DFT results

When a neutral Co-on-Ta antisite defect (CoTa) in L12 TaCo$_{3}$ in No. 221 (32-atom simulation cell, Co-rich chemical potentials) is calculated with PET-OMat-S (machine-learned potential), the formation energy is 1.05 eV.
When a neutral vacancy on the Ti sublattice (VTi) (site 1 of 2) in BaSr$_{2}$Ti$_{3}$O$_{9}$ in No. 164 (pure-element reservoirs, 30-atom supercell) is calculated with DFT (PBE) (remark: doubtful: it includes the strain energy of another functional's geometry), the formation energy is 14.61 eV.
We ran SevenNet-l3i5+D3(BJ) (machine-learned potential) on a neutral Se-on-Si antisite defect (SeSi) in SiSe$_{2}$ (silicon diselenide) in No. 72 (36-atom simulation cell, Se-rich chemical potentials) and found that its formation energy is 1.14 eV.
When a neutral vacancy on the Mo sublattice (VMo) in a sheet of MoS$_{2}$ (molybdenum disulfide) (36-atom simulation cell, S-rich chemical potentials) is calculated with SevenNet-0 (machine-learned potential), the formation energy is 2.40 eV.